Crystal & Method & Remark & Result \\
\hline
Pm-3n V3Sn(111) on R-3m RbNdO2(0001) & r²SCAN+rVV10 & this method failed a lab check: work of separation & work of separation W_sep 0.349 J/m2 \\
tetragonal diiron boride (001)/cubic zirconium nitride (100) & r²SCAN+rVV10 & - & work of separation W_sep 2.88 J/m2; shortest interatomic distance across the interface 1.53 Å; contact potential difference V_CPD 3.35 eV \\